DFT results

## hexagonal Mg2FeGa3 [P63/mmc], (10-10) surface, 9.0 Å thick layer
r²SCAN results
remark: doubtful
work function φ: 3.83 eV

## Mn2FeGa [F-43m], (110) surface, 6.0 Å film
r²SCAN results
remark: doubtful
work function φ: 4.49 eV

## ScTa4Fe5 [P4/mmm], (101) surface, 8.9 Å film
r²SCAN results
remark: doubtful
work function φ: 4.01 eV

## Hf2MoPd [Fm-3m], (110) surface, 11.5 Å film
LDA results
work function φ: 4.50 eV

## LuFe4Ge2, (100)-oriented film, ca. 10 Å thick, outermost germanium exchanged for silicon
PBEsol results
work function φ: 4.64 eV

## tetragonal Sc4RuPd3 [P4/mmm], (110) surface, 4.5 Å thick layer
PBEsol results
work function φ: 3.66 eV

## trigonal K2AgVCl6 [P-3m1], (10-10) surface, 5.9 Å thick layer
PBEsol+SOC results
work function φ: 4.53 eV

## monoclinic PdCu4 [C2/m], (010) surface, 5.5 Å thick layer
mBEEF results
remark: doubtful
work function φ: 4.60 eV